Compound  Space group  System  Method  Remark  Result
ordered PbSi$_{0.5}$Ge$_{1.5}$  No. 156  -  HSE06  -  volume 28 Å³/atom
OTiY  No. 129  -  HSE06  -  density of states within about 0.2 eV of the Fermi level 0.681 states/eV per atom; elastic constant C11 140.3 GPa; elastic constant C12 195.0 GPa; elastic constant C13 78.80 GPa; elastic constant C33 253.5 GPa; elastic constant C44 93.98 GPa
Mo3B2  P4/mbm  -  r²SCAN+D3(BJ)+SOC  -  density of states within about 0.2 eV of the Fermi level 0.458 states/eV per atom
W2Ru2CuAl3  P4mm  -  PET-MAD-S 1.6 (machine-learned potential)  -  formation energy 0.0 eV/atom
In$_3$LaSc$_2$  No. 123  -  r²SCAN  -  density of states within about 0.2 eV of the Fermi level 0.592 states/eV per atom; shear modulus (Hill average) 26.09 GPa; Young's modulus (Hill average) 68.82 GPa; elastic constant C11 71.16 GPa; elastic constant C12 59.96 GPa; elastic constant C13 55.21 GPa
Br$_4$CaCl$_2$Li$_2$Mg  No. 1  under uniaxial strain of +2% in the [010] direction, other dimensions fixed  PET-MAD-S 1.6+D3(BJ) (machine-learned potential)  -  energy relative to the unstrained cell 1.466 meV/atom; uniaxial stress, positive in tension 0.944 GPa
N$_5$PSr$_9$  No. 8  -  GGA-PBEsol  -  electron effective mass 0.24 m_e
indium germanate  No. 227  -  HSE06  without LO-TO splitting  highest zone-center phonon 829 cm-1
ordered Sc$_{0.6}$Al$_{0.4}$N  No. 166  biaxially strained by +3% in the (0001) plane, cell otherwise fixed  GGA-PBEsol  -  lowest optical phonon at the zone centre (negative if imaginary) 109.5 cm⁻¹
CdO$_5$SiSn  No. 15  under an applied pressure of 8 GPa  r²SCAN  -  lowest optical phonon at the zone centre (negative if imaginary) 21.38 cm⁻¹
GaLa$_2$Sn  No. 38  with the lattice vectors of Sr$_2$GaSn  r²SCAN  -  density of states within about 0.2 eV of the Fermi level 0.981 states/eV per atom; mean Fermi velocity 2.429 10⁵ m/s; Drude plasma energy (mean over directions) 2.553 eV; resistivity times mean free path, ρλ (mean over directions) 22.38 10⁻¹⁶ Ω m²
CdHfScZn  No. 99  -  GGA-PBEsol  -  resistivity times mean free path, ρλ (mean over directions) 18.34 10⁻¹⁶ Ω m²; resistivity times mean free path, ρλ (in the basal plane) 18.90 10⁻¹⁶ Ω m²; resistivity times mean free path, ρλ (along c) 17.32 10⁻¹⁶ Ω m²; Poisson's ratio (Hill average) 0.350; longitudinal speed of sound in a polycrystal 3.986 km/s; transverse speed of sound in a polycrystal 1.913 km/s
ZnInAlS4  I-4  -3% biaxial strain in the (100) plane  r²SCAN  -  volume 22 Å³/atom
CaRhSn  No. 129  -  AM05  -  density of states within about 0.4 eV of the Fermi level 0.668 states/eV per atom
Ga2AlP3  I-4m2  -0.75% biaxial strain in the (001) plane  DSH  -  computed band gap 2.3 eV
GaAlSSe2  Cc  -4.5% biaxial strain in the (001) plane, other dimensions held  HSE06  without LO-TO splitting  highest zone-center phonon 504 cm-1